Task: estimate the DFT-r2SCAN result for As2 O5 (C2/c).
Answer: density 4.75 g/cm³, energy above competing phases 31 meV/atom and cohesive energy 4.03 eV/atom
Experiment gives As2 O5 (P212121) a cohesive energy of 4.32 eV per atom. Experiment gives As2 O5 (phase not stated) a density of 4.32 g/cm³ (described as amorphous powder).

Task: estimate the DFT-r2SCAN result for B2 LuAu (Pm3̄m).
Answer: density 14.36 g/cm³, energy above competing phases 17 meV/atom, cohesive energy 4.79 eV/atom and states at Fermi level 0.45 per eV per atom

Task: estimate the DFT-r2SCAN result for B4 Co1 Np1 (P4/mmm).
Answer: formation energy -0.54 eV/atom

Task: estimate the DFT-PBE result for Al4 Ta1 Ti3 (I4/mmm).
Answer: density 5.50 g/cm³, energy above competing phases 17 meV/atom, cohesive energy 5.08 eV/atom and states at Fermi level 0.76 per eV per atom